DFT results

According to DFT-r2SCAN, Ga3 Ge2 Nb1 O14 Sr3 in P321 has a hole effective mass in the ab plane of 17 m_0 and a hole effective mass along the c axis of 2.1 m_0.